Calculated properties

* thermal atomic layer deposition of Cu on Cu(111) using [CuI]3, NH3 and H2, pulsed in that order, doses: 10 Pa for 2 s then 100 Pa for 10 s then 100 Pa for 10 s, with 5 s purges: a mean-field microkinetic model on rev-vdW-DF2 (worse than guessing on published processes) (remark: this model missed its lab check; growth may be false or begin too cold, as the functionals may put it too far downhill; unlimited, CVD-like growth from an endless supply of gas) net number of Cu atoms deposited per unit area per cycle at 400 °C 3.8 atoms/nm²